Computed values

r2SCAN+rVV10 run on bare Cu(111), HfI4 adsorbed on a full inhibitor layer of butylphosphonic acid (bound by BuPO3H2 → PC4H10O3* + ½ H2; 5.4 per nm²), 1.48 nm² cell finished: shortest distance from the molecule's I to an inhibitor's H = 3.24 Å, elevation of the precursor's Hf above the highest non-hydrogen atom of the undisturbed layer = 3.9 Å, net Bader charge of the adsorbed molecule = 0.04 e